HSE06 on r2SCAN geometries predicts that an O atom (bonded to 1 In and 2 Ga; 2.88 Å from the defect) at an O vacancy (charge +2; the missing O was bonded to 2 In and 1 Ga; nearest metals Ga at 2.1 Å, In at 2.5 Å, In at 2.5 Å, Ga at 2.6 Å and Ga at 3.3 Å) in glassy InGaZnO4 (remark: such values missed their lab check; a learned potential made the glass) has a ¹⁷O quadrupolar coupling constant C_Q of 4.42 MHz.